Simulation summary

We ran PBEsol on the (110) facet of CuTa5W4 (P4/mmm) (thickness t = 4.5 Å) and found that its surface energy per unit area is 2.9 J/m².
When the (11-20) facet of BaGaGeH (P3m1) (thickness t = 6.5 Å) is calculated with r2SCAN, the surface energy per unit area is 0.8 J/m².
When the (11-20) facet of Hf2N3Y (P-3m1) (thickness t = 8.1 Å) is calculated with HSE06 (remark: doubtful: it includes the strain energy of another functional's geometry), the surface energy per unit area is 2.6 J/m².
We ran MEAM (force field) on the (0001) facet of Ag8Cu (R-3) (thickness t = 6.9 Å) and found that its surface energy per unit area is 0.8 J/m².
When the (11-20) facet of CsS2Yb (R-3m) (thickness t = 5.9 Å) is calculated with PBEsol, the surface energy per unit area is 0.7 J/m².
We ran PBEsol on the (10-10) surface of MgSc3In2 (P-3m1) (8.6 Å film) and found that its surface energy per unit area is 1.3 J/m².
When the (100) surface of CrPtNi3 (C2/m) (6.3 Å film) is calculated with r2SCAN, the surface energy per unit area is 2.2 J/m².
When the (101) facet of Ge2NbRu3 (P4/mmm) (thickness t = 8.6 Å) is calculated with r2SCAN, the surface energy per unit area is 2.0 J/m².
We ran PET-OMAD-S (machine-learned potential) on the (001) facet of AsPd3Se (C2/m) (thickness t = 12.8 Å) and found that its surface energy per unit area is 0.5 J/m².
We ran LDA on the (010) facet of Fe4MnNi (Amm2) (thickness t = 5.7 Å) (remark: doubtful: it includes the strain energy of another functional's geometry) and found that its surface energy per unit area is 3.2 J/m².
When the (100) facet of Hg2S5Zn3 (Imm2) (thickness t = 3.9 Å) is calculated with r2SCAN, the surface energy per unit area is 0.3 J/m².
We ran LDA on the (110) facet of C3Ti2Zr (I4/mmm) (thickness t = 8.9 Å) (remark: doubtful: it includes the strain energy of another functional's geometry) and found that its surface energy per unit area is 1.9 J/m².